Ti(CH3)2Cp2 adsorbed on Si-terminated C54-TiSi2(111) / rev-vdW-DF2 / longest Ti-C bond length within the adsorbate 2.43 Å / C-C bond length within the adsorbate 1.42 Å